Simulation summary

Compound	System	Theory	Remark	Result
reaction Ru(cymene)(chd)* → Ru(cyclo[CH2CHCHCHCHCH])(cymene)* + H* on Ru(0001) precovered with 3.8 NH per nm²	1.59 nm² cell, chd: 1,3-cyclohexadiene, cymene: p-cymene	rev-vdW-DF2	this method missed its lab check on clean surfaces' barriers	activation barrier from the adsorbed reactant 0.88 eV
reaction Ir(MeCp)(chd)* → Ir(cyclo[CH2CHCHCHCHCH])(MeCp)* + H* on Ir(211)	chd: 1,3-cyclohexadiene	RPBE//rev-vdW-DF2	DFT didn't follow the whole path	activation barrier from the adsorbed reactant 0.99 eV; energy of the transition state relative to the gas-phase reactant -0.96 eV
reaction SiI* → I* + Si* on Si/Ti-terminated C54-TiSi2(131) (axes a < b < c)	-	optB88-vdW//rev-vdW-DF2	the same calculation in rev-vdW-DF2 missed its lab check; the surface itself rearranges	activation barrier from the adsorbed reactant 0.27 eV
elementary step CH2CH(CH)O* + * → CH2CH(C)O* + H* on Rh(211)	-	optB88-vdW//rev-vdW-DF2	the same calculation in rev-vdW-DF2 missed its lab check	activation barrier from the adsorbed reactant 0.58 eV